Computed values

When C₄H₇I₂NTe₂ (Cc) (+3.6% [001] uniaxial strain, lateral dimensions fixed) is calculated with HSE06 hybrid DFT, the mean NN distance is 1.479 Å and the minimum first-shell distance around I is 2.780 Å.

When AgCd₂AlSe₄ (Cm) (under uniaxial strain of +1.5% in the [100] direction) is calculated with r2SCAN meta-GGA, the strain energy is 0.754 meV per atom and the σ (uniaxial, tension positive) is 0.652 GPa.

When Cs2Cu2ZrTe4 (C222) is calculated with HSE06 hybrid DFT, the calculated direct band gap is 1.958 eV and the median ħω of optical transitions is 5.114 eV.

When TiFePb (P63/mmc) is calculated with PBEsol+SOC (remark: not the ground state; doubtful), the highest spin moment of any atom is 1.436 μB.